MACE-MPA-0 (machine-learned potential) gives Zn4InAlO7 (space group P63/mmc) a C44 of 44.67 GPa, a Poisson's ratio (Voigt–Reuss–Hill average) of 0.344, a polycrystalline longitudinal sound velocity of 6.205 km s⁻¹, a transverse elastic wave velocity in the polycrystal of 3.027 km s⁻¹ and a θD from elastic constants of 441.9 K.